Calculated properties

1. Sr₃Al₃Si₂SbO₁₄ (P321, #150), ε_biax = -0.75% in the (0001) plane: MACE-MPA-0 (machine-learned potential) V/N 13.0 A^3/atom
2. Co₄In₃Sn₂Sb (P3m1, #156): r²SCAN electronic DOS in a window of about ±0.2 eV centered on the Fermi energy 0.792 states/eV per atom
3. BaMgAgGa (R3m, #160), uniaxial [0001] strain of +1.2%: r²SCAN (remark: doubtful) strain energy per atom 0.636 meV/atom
4. Cu₄Lu₄Se₇S (Imm2, #44): r²SCAN ΔHf -1.19 eV atom⁻¹
5. Ca₂TaO₄ (I4/mmm, #139): r²SCAN ΔHf -3.05 eV atom⁻¹
6. CaLaAgSe₃ (P2₁/m, #11): HSE06 calculated lowest direct bandgap 1.656 eV, median energy of optical transitions 5.742 eV
7. CrCo₂Sn (Fm3̄m, #225): r²SCAN total magnetic moment per atom 1.02 Bohr magnetons per atom
8. PtSn₂Nb₂S₁₀ (P3̄m1, #164), external pressure of 2 GPa: r2SCAN+D3(BJ) relative volume change -4.763 %
9. anti-CdCl2-type Cs₂O, ε_biax = -1.5% in the (0001) plane: r2SCAN+D3(BJ) lowest optical-branch frequency at the BZ center (negative for an imaginary mode) 54.54 cm^-1
10. Al₃Sb₂As (Cmcm, #63), uniaxial [001] strain of +2.4%: SCAN electronic DOS in a window of about ±0.4 eV centered on the Fermi energy 0.341 states/eV per atom
11. IrCu₄Ag (P3m1, #156), uniaxial [112̄0] strain of +2%: SevenNet-l3i5 (machine-learned potential) strain energy per atom 2.157 meV/atom, σ_uniaxial (tensile > 0) 2.444 GPa
12. Y₃ScIn₄ (Im3̄m, #229), in the unit cell of Y₃ScAl₄: HSE06 electronic DOS in a window of about ±0.2 eV centered on the Fermi energy 0.269 states/eV per atom